formula  symmetry  experimental value  theory  electronic band gap (DFT, GLLB-SC) [eV]
Ag3AsS4  Pmn21  -  GLLB-SC  1.36
Li2MgNb4O8  P2/m  -  GLLB-SC  2.25
corundum-type Rh2O3  -  band gap 1.4 eV (I)  GLLB-SC  1.37
cubic ZrV2O7  Pa-3, #205  optical gap 2.05 eV (ceramic, 298 K, UV-vis absorption)  GLLB-SC  4.49